DFT results

Compound	Symmetry	Case	Theory	Result
As2Te2Se	R-3m	interstitial F (F_{i})	the study of a defect (r²SCAN+rVV10, against HSE06's band edges)	defect's formation energy in mid-gap, under the growth that favours it 1.13 eV; interstitial's formation energy in mid-gap, from its element -1.93 eV
CoSb2-type iridium pernitride	-	interstitial S (S_{i})	the study of a defect (r²SCAN, against HSE06's band edges)	defect's formation energy in mid-gap, under the growth that favours it 9.72 eV; interstitial's formation energy in mid-gap, from its element 8.88 eV
Cu2HgIn2S5	Cm	Ru-for-Hg substitution (Ru_{Hg})	the study of a defect (r²SCAN, against HSE06's band edges)	defect's formation energy in mid-gap, under the growth that favours it 2.20 eV
Ta2Pt3Se8	Pbam	vacancy on the Se sublattice (V_{Se})	the study of a defect (r²SCAN+rVV10, against HSE06's band edges)	defect's formation energy in mid-gap, under the growth that favours it 1.75 eV